With DFT-HSE06, we obtain for ZnCd3MgS3Se2 in Cm a mean nearest-neighbour (NN) distance of cadmium for a coordination number of 4 of 2.580 Å and a mean nearest-neighbour (NN) distance of magnesium for a coordination number of 4 of 2.533 Å.